Calculated properties

NaFe(SeO3)2 in P21/c; r²SCAN; volume 12.5 Å³/atom
orthorhombic FePtGe2 in #31; r²SCAN; density 10.67 g/cm³; cohesive energy 4.72 eV/atom; states at Fermi level 0.439 per eV per atom